Simulation summary

compound; case; functional; remark; (+2/+1) charge transition level above the VBM of ZnO [eV]; (+2/0) charge transition level above the VBM of ZnO [eV]
O vacancy with added 2 H near the interface of amorphous Al2O3 on ZnO(11-20); 0.5 Å into the ZnO from interface 1; DFT-r2SCAN; "one site in one model; one charge is only metastable; the same calculation in HSE06 missed its lab check"; 4.13; 2.13